gas-phase dissociation MgCp(SMe)⁺ → MgCp⁺ + SMe; ωB97M-V//ωB97X-D3(BJ) (remark: not checked against measurements); 0 K dissociation energy 1.70 eV
monoclinic (P21/c) HfO2 with Si on 6.25% of the cation sites, clamped to the polar phase's (001) plane at +1% biaxial strain, in its own lowest orientation, one quasi-random Hf30Si2O64 cell; DFT (r2SCAN) (remark: not checked against measurements); min(apc, bpc, cpc) 5.047 Å; length of the middle pseudocubic axis 5.141 Å; largest pseudocubic lattice parameter 5.351 Å
boron- and gadolinium-codoped wurtzite AlN, with 4.17% and 4.17% of cation sites occupied, respectively, stress-free, one quasi-random Al44B2Gd2N48 cell; DFT (PBEsol) (remark: the same calculation in r2SCAN+rVV10 missed its lab check); high-frequency dielectric constant perpendicular to the c axis 4.80; extraordinary component of the high-frequency dielectric tensor, E ∥ c 4.98
clean Mo(110) surface, inhibitor layer of methanethiol (bound by MeSH → CH3S* + ½ H2), 1.54 nm² cell; rev-vdW-DF2//r²SCAN+rVV10 (remark: r2SCAN+rVV10 missed its lab check on layers' densities and losses; its electronic state is in doubt); reaction energy per newly adsorbed molecule as the surface density rises from 0 to 0.7 molecules/nm² -2.56 eV; reaction energy per newly adsorbed molecule as the surface density rises from 0.7 to 1.3 molecules/nm² -2.50 eV; reaction energy per newly adsorbed molecule as the surface density rises from 1.3 to 2.6 molecules/nm² -2.48 eV; reaction energy per newly adsorbed molecule as the surface density rises from 2.6 to 3.3 molecules/nm² -2.50 eV; reaction energy per newly adsorbed molecule as the surface density rises from 3.3 to 4.6 molecules/nm² -2.26 eV; reaction energy per newly adsorbed molecule as the surface density rises from 4.6 to 5.2 molecules/nm² -2.02 eV